ZB InAs, Si-for-In substitution, growth conditions chosen to minimise the dopant's formation energy, chemical potentials of -0.14 eV (Si) and -0.64 eV (In) referenced to the elements by r2SCAN+rVV10 with HSE06 band edges + a hydrogenic model with r2SCAN's band mass (remark: not checked against measurements) -> formation energy with Fermi level at valence band top (charge 0) 0.29 eV